DFT results

With r2SCAN, we obtain for Sr₂(HSO₄)₂(SO₄) (P1̄) an ion-clamped dielectric constant (r²SCAN) of 2.52.
Calculations on Pb₃Mg₃HfO₆(SO₄)₂ (P321) with r2SCAN yield an ion-clamped dielectric constant (r²SCAN) of 3.34.
Calculations on KSiF₅·H₂O (Cm) with r2SCAN yield an ion-clamped dielectric constant (r²SCAN) of 1.97.
With r2SCAN, we obtain for KLa₂CuS₆ (C2/c) an ion-clamped dielectric constant (r²SCAN) of 5.23.